Formula  System  Theory  Remark  Result
single-layer HfS₂ stacked on polar single-layer Ga₂S₃ with the α-In₂Se₃ structure  1×1-on-1×1 interface, polar layer strained to the common lattice, its dipole toward HfS₂ relative to its dipole pointing away  rev-vdW-DF2  not checked against measurements  area-normalized energy change 0.69 meV Å⁻²; electrostatic potential step change, top minus bottom vacuum 2.745 V; variation of the average electric potential at the HfS₂ atomic positions, measured from the corresponding polar-layer average 1.338 V
SiH(a) → H(a) + Si(a) on the Mo(110) surface predosed with fluorine to a coverage of 10.7 atoms/nm²  lateral cell area: 1.12 nm²  optB88-vdW//rev-vdW-DF2  the same calculation in rev-vdW-DF2 missed its lab check on clean surfaces' barriers; the layer has a lower arrangement that the search missed; the layer rearranges into a higher form than its reference, and a lower one may exist; the saddle is mainly another motion than the bond's breaking  ΔE_a,app (covered − clean), with gas-phase reference states 0.34 eV